Formula & Symmetry & Method & Remark & Result & lab value \\
\hline
HfGe2 (010) (Cmcm) on top of AlGaN2 (100) (Pmc21) [wurtzite (11-20)] & - & r2SCAN+rVV10 & - & shortest distance across 2.13 Å; interface dipole 0.72 eV & - \\
MgCu2 (100) (Fd-3m) on top of Si (100) (Fd-3m) & - & r2SCAN+rVV10 & - & shortest distance across 2.33 Å; interface dipole -0.52 eV & - \\
LaOCl (001) (P4/nmm) on top of Ta (110) (Im-3m) & - & r2SCAN+rVV10 & this method missed its lab check & electronic permittivity of the film along the normal 3.95 & - \\
GeTe (100) (Fm-3m) on top of Gd2O3 (110) (Ia-3) & - & r2SCAN+rVV10 & - & work of separation 0.88 J/m²; shortest distance across 1.86 Å; interface dipole 1.89 eV & - \\
Ga2O3 (gallium sesquioxide) & R-3c, rhombohedral & HSE06 & - & calculated band gap with spin-orbit coupling 4.66 eV & band gap 5.1 eV (α, corundum) \\
I-42m Zr3GeO8(101) on Fm-3m Mg2Ge(110) & - & r2SCAN+rVV10 & - & work of separation 1.95 J/m²; shortest distance across 1.94 Å & - \\
La/AlP (110) & - & r2SCAN & - & interface energy -2.48 J/m² & - \\
a-Sc0.9Y0.1O1.5/4H-SiC interface & - & r2SCAN with hybrid band edges & a learned potential made the glass & hole barrier 2.279 eV & - \\
RuAl(110) on GaN(10−10) (wurtzite structure) & - & r2SCAN+rVV10 & this method failed its lab check & work of separation 2.33 J/m²; work of adhesion (at most twice the metal's surface energy) 2.33 J/m²; contact angle 98 degrees & - \\
P6/mmm HfB2(0001) on Cmc21 Zn2PN3(100) & - & r2SCAN+rVV10 & this method failed a lab check: work of separation & work of separation 2.79 J/m² & - \\
PtSn (10-10) (P63/mmc) on top of ZrGeTe4 (010) (Cmc21) & - & r2SCAN+rVV10 & this method failed a lab check: work of separation & work of separation 0.72 J/m² & - \\
Co2Si (001) (Pnma) on top of KDyS2 (10-14) (R-3m) & - & r2SCAN+rVV10 & this method failed a lab check: work of separation & work of separation 1.01 J/m² & - \\
CdS (0001)A (P63mc)/Cr2O3 (0001) (R-3c) heterojunction & - & r2SCAN+rVV10 with HSE06 band edges & - & valence offset (film less substrate) 0.76 eV; conduction offset (film less substrate) -1.60 eV & - \\
NiOs on amorphous HfO2 & - & r2SCAN with HSE06 band edges & a learned potential made the glass; doubtful & hole barrier 3.465 eV & - \\
FePd (001) (P4/mmm) on top of FeP2 (101) (Pnnm) & - & r2SCAN+rVV10 & - & shortest distance across 2.30 Å; interface dipole -0.70 eV & - \\
Cu(111) on YPO4(100) (zircon structure) & - & r2SCAN+rVV10 & this method failed a lab check: a work of adhesion's change between two substrates & work of separation 0.74 J/m²; work of adhesion (at most twice the metal's surface energy) 0.74 J/m²; contact angle 127 degrees & - \\